Calculated properties

With HSE, we obtain for BaMoO4 (space group I41/amd) a high-frequency relative permittivity of 2.90, a refractive index of 1.70, a birefringence δ of 0.111, a R (below E_g) of 0.068 and an electronic dipole polarizability of 10.6 Å³ per formula unit.

With HSE, we obtain for Ba₂F₁₀Ni₃ (space group C2/m) a high-frequency relative permittivity of 2.46, a refractive index of 1.57, a birefringence δ of 0.013, a R (below E_g) of 0.049 and an electronic dipole polarizability of 15.6 Å³ per formula unit.

Calculations on Ba₂La₂NiO₁₂W₂ (space group R3̄m) with r2SCAN+U and HSE06 (remark: has imaginary modes) yield a high-frequency relative permittivity of 4.45, a refractive index of 2.11, a birefringence δ of 0.087, a R (below E_g) of 0.127, an electronic dipole polarizability of 32.3 Å³ per formula unit and a max. polar LO freq. of 860 1/cm.

With r2SCAN and HSE06, we obtain for In₆IrO₁₂ (space group R3̄) a high-frequency relative permittivity of 5.62, an ionic permittivity of 18.2, a refractive index of 2.37, a birefringence δ of 0.150, a R (below E_g) of 0.165 and an electronic dipole polarizability of 33.7 Å³ per formula unit.